{"formula": "SnCdTl2S4", "sg": "I-42m, No. 121", "xc": "r2SCAN+rVV10", "remark": "without LO-TO splitting", "top zone-centre optical mode [cm⁻¹]": 352}
{"formula": "Sr6YAlB6O18", "sg": "R-3, No. 148", "xc": "r2SCAN", "remark": "without LO-TO splitting", "top zone-centre optical mode [cm⁻¹]": 1338}
{"formula": "BaBe3O4", "sg": "P-62c", "xc": "HSE06", "remark": "without LO-TO splitting", "top zone-centre optical mode [cm⁻¹]": 966}
{"formula": "MgCdTe2", "sg": "P-4m2", "xc": "r2SCAN+rVV10", "remark": "without LO-TO splitting", "top zone-centre optical mode [cm⁻¹]": 260}
{"formula": "orthorhombic perovskite TaNaO3", "sg": "Pnma, No. 62", "xc": "HSE06", "remark": "without LO-TO splitting", "top zone-centre optical mode [cm⁻¹]": 966}
{"formula": "Mo2CaO4", "sg": "Fd-3m, No. 227", "xc": "r2SCAN+U", "remark": "without LO-TO splitting", "top zone-centre optical mode [cm⁻¹]": 582}
{"formula": "Li4Ni3Sn3Sb2O16", "sg": "Cm", "xc": "r2SCAN+U", "remark": "without LO-TO splitting", "top zone-centre optical mode [cm⁻¹]": 758}
{"formula": "W2Ti3O12", "sg": "Pbcn, No. 60", "xc": "r2SCANh", "remark": "without LO-TO splitting", "top zone-centre optical mode [cm⁻¹]": 1062}
{"formula": "mullite-type Al5O9B", "xc": "r2SCAN", "remark": "without LO-TO splitting", "top zone-centre optical mode [cm⁻¹]": 1410}
{"formula": "kesterite ZnAg2GeS4", "sg": "I-4, No. 82", "xc": "r2SCANh", "remark": "without LO-TO splitting", "top zone-centre optical mode [cm⁻¹]": 383}
{"formula": "Mo2As2O9", "sg": "Pbcn, No. 60", "xc": "r2SCANh", "remark": "without LO-TO splitting", "top zone-centre optical mode [cm⁻¹]": 1047}
{"formula": "Ba2ZnN2", "sg": "I4/mmm", "xc": "B3LYP", "remark": "without LO-TO splitting", "top zone-centre optical mode [cm⁻¹]": 629}
{"formula": "cubic ZrOS", "xc": "r2SCANh", "remark": "without LO-TO splitting", "top zone-centre optical mode [cm⁻¹]": 587}
{"formula": "weberite-type TaLa3O7", "sg": "Cmcm, No. 63", "xc": "r2SCANh", "remark": "without LO-TO splitting", "top zone-centre optical mode [cm⁻¹]": 855}